Simulation summary

r²SCAN gives orthorhombic WCoNi [Imm2, no. 44] an occupation n_5d per W atom of 5.1, a mean energy of the filled tungsten 5d states measured from the Fermi level of -3.33 eV, an occupation n_3d per Co atom of 7.8, a mean energy of the filled cobalt 3d states measured from the Fermi level of -2.49 eV, an occupation n_3d per Ni atom of 8.8 and a mean energy of the filled nickel 3d states measured from the Fermi level of -2.34 eV. r²SCAN predicts that tetragonal Pt₁₂In₃Bi [P4/mmm, no. 123] has an occupation n_6s per Bi atom of 1.8, a mean energy of the filled bismuth 6s states measured from the Fermi level of -11.36 eV, an occupation n_6p per Bi atom of 2.8 and a mean energy of the filled bismuth 6p states measured from the Fermi level of -5.53 eV. r²SCAN predicts that tetragonal Ca₂Pd₃AuGa₄ [P-4m2, no. 115] has an occupation n_4p per Ga atom of 2.4 and a mean energy of the filled gallium 4p states measured from the Fermi level of -2.95 eV. r²SCAN predicts that monoclinic Y₄Ni₂AlGe₄ [C2/m, no. 12] has an occupation n_4s per Ge atom of 1.3, a mean energy of the filled germanium 4s states measured from the Fermi level of -8.95 eV, an occupation n_4p per Ge atom of 3.1 and a mean energy of the filled germanium 4p states measured from the Fermi level of -2.91 eV. r²SCAN predicts that Yb2SiO4(CO3) [P-1] has an occupation n_5d per Yb atom of 1.1, an occupied Yb 5d band centre relative to the VBM of -3.69 eV, an occupation n_4f per Yb atom of 13, an occupied Yb 4f band centre relative to the VBM of -1.55 eV, an occupation n_3p per Si atom of 0.9 and an occupied Si 3p band centre relative to the VBM of -4.32 eV. r²SCAN gives trigonal Ti₃NbIn₂ [P-3m1, no. 164] an occupation n_5p per In atom of 2.6 and a mean energy of the filled indium 5p states measured from the Fermi level of -2.34 eV. r²SCAN gives hexagonal Hf₃Au₂In₃ [P-62m, no. 189] an occupation n_5p per In atom of 2.3 and a mean energy of the filled indium 5p states measured from the Fermi level of -3.21 eV. r2SCAN+U gives Tl-1212 TlSr₂YCu₂O₇ an occupation n_6s per Tl atom of 1.0, an occupied Tl 6s band centre relative to the VBM of -5.49 eV, an occupation n_6p per Tl atom of 0.8, an occupied Tl 6p band centre relative to the VBM of -2.68 eV, an occupation n_4d per Y atom of 1.2 and an occupied Y 4d band centre relative to the VBM of -3.53 eV. r²SCAN gives tetragonal SrZnO₂ [I-42d, no. 122] an occupation n_3d per Zn atom of 9.9, an occupied Zn 3d band centre relative to the VBM of -4.87 eV, an occupation n_2p per O atom of 5.4 and an occupied O 2p band centre relative to the VBM of -2.31 eV. r²SCAN predicts that orthorhombic La₃Ni₂Rh₂Ge₄ [Immm, no. 71] has an occupation n_5d per La atom of 2.0, a mean energy of the filled lanthanum 5d states measured from the Fermi level of -2.58 eV, an occupation n_4f per La atom of 0.2, a mean energy of the filled lanthanum 4f states measured from the Fermi level of -1.70 eV, an occupation n_3d per Ni atom of 8.9 and a mean energy of the filled nickel 3d states measured from the Fermi level of -1.96 eV. r²SCAN gives orthorhombic Ti₆Rh₅Ge [Immm, no. 71] an occupation n_3d per Ti atom of 2.8, a mean energy of the filled titanium 3d states measured from the Fermi level of -2.24 eV, an occupation n_4d per Rh atom of 8.3, a mean energy of the filled rhodium 4d states measured from the Fermi level of -3.31 eV, an occupation n_4s per Ge atom of 1.4 and a mean energy of the filled germanium 4s states measured from the Fermi level of -9.68 eV. r²SCAN predicts that AcCoSn2 [Cmcm] has an occupation n_5s per Sn atom of 1.3, a mean energy of the filled tin 5s states measured from the Fermi level of -7.66 eV, an occupation n_5p per Sn atom of 2.8 and a mean energy of the filled tin 5p states measured from the Fermi level of -2.82 eV. r²SCAN gives La3AgC [C2/m] an occupation n_5d per La atom of 2.1, an occupation n_4f per La atom of 0.1, a mean energy of the filled lanthanum 4f states measured from the Fermi level of -1.47 eV, an occupation n_4d per Ag atom of 9.8, a mean energy of the filled silver 4d states measured from the Fermi level of -5.08 eV and an occupation n_2p per C atom of 3.1. r²SCAN predicts that tetragonal Ti₈Ni₃Ag [P4/mmm, no. 123] has an occupation n_3d per Ti atom of 3.0, a mean energy of the filled titanium 3d states measured from the Fermi level of -1.53 eV, an occupation n_3d per Ni atom of 8.8, a mean energy of the filled nickel 3d states measured from the Fermi level of -2.55 eV, an occupation n_4d per Ag atom of 9.7 and a mean energy of the filled silver 4d states measured from the Fermi level of -5.38 eV. r2SCAN+rVV10 gives C10H14LiN5O3 [P-1] an occupation n_1s per H atom of 0.8 and an occupied H 1s band centre relative to the VBM of -4.85 eV. r2SCAN+U predicts that triclinic La₄V₅Si₄O₂₂ [P-1, no. 2] has an occupation n_3p per Si atom of 0.9, an occupied Si 3p band centre relative to the VBM of -6.82 eV, an occupation n_2p per O atom of 5.0 and an occupied O 2p band centre relative to the VBM of -4.83 eV. r²SCAN gives SrPdAuAl2 [P4/nmm] an occupation n_4d per Pd atom of 9.4, a mean energy of the filled palladium 4d states measured from the Fermi level of -3.62 eV, an occupation n_5d per Au atom of 9.7, a mean energy of the filled gold 5d states measured from the Fermi level of -5.28 eV, an occupation n_3p per Al atom of 2.3 and a mean energy of the filled aluminum 3p states measured from the Fermi level of -2.80 eV. r²SCAN gives LaZnGaAl2 [I-4m2] an occupation n_4s per Ga atom of 1.1, a mean energy of the filled gallium 4s states measured from the Fermi level of -7.11 eV, an occupation n_4p per Ga atom of 2.4, a mean energy of the filled gallium 4p states measured from the Fermi level of -3.47 eV, an occupation n_3p per Al atom of 2.3 and a mean energy of the filled aluminum 3p states measured from the Fermi level of -3.17 eV. r²SCAN gives tetragonal Ba₂Mn₂S₅ [P4/mmm, no. 123] an occupation n_5p per Ba atom of 6.0, a mean energy of the filled barium 5p states measured from the Fermi level of -12.49 eV, an occupation n_3d per Mn atom of 5.3, a mean energy of the filled manganese 3d states measured from the Fermi level of -3.35 eV, an occupation n_3p per S atom of 5.1 and a mean energy of the filled sulfur 3p states measured from the Fermi level of -2.51 eV. r2SCAN+U predicts that BaEr2CoO5 [Pnma] has an occupation n_2p per O atom of 5.1 and an occupied O 2p band centre relative to the VBM of -2.50 eV. r²SCAN gives hexagonal Ti₃Ni₁₂Ga [P-6m2, no. 187] an occupation n_3d per Ti atom of 3.0, a mean energy of the filled titanium 3d states measured from the Fermi level of -2.58 eV, an occupation n_3d per Ni atom of 8.8, a mean energy of the filled nickel 3d states measured from the Fermi level of -1.98 eV, an occupation n_4s per Ga atom of 1.3 and a mean energy of the filled gallium 4s states measured from the Fermi level of -7.66 eV. r2SCAN+rVV10 gives monoclinic ZnSn₂F₆ [C2/m, no. 12] an occupation n_2p per F atom of 5.6 and an occupied F 2p band centre relative to the VBM of -3.81 eV. r2SCAN+rVV10 gives C20H22B2N2O14 [P-1] an occupation n_2p per O atom of 4.8, an occupied O 2p band centre relative to the VBM of -3.15 eV, an occupation n_2p per N atom of 3.5 and an occupied N 2p band centre relative to the VBM of -6.12 eV. r²SCAN predicts that Ba3IrAu [P21/m] has an occupation n_5p per Ba atom of 6.0, a mean energy of the filled barium 5p states measured from the Fermi level of -14.35 eV, an occupation n_5d per Ir atom of 8.3, a mean energy of the filled iridium 5d states measured from the Fermi level of -2.67 eV, an occupation n_5d per Au atom of 9.9 and a mean energy of the filled gold 5d states measured from the Fermi level of -4.58 eV.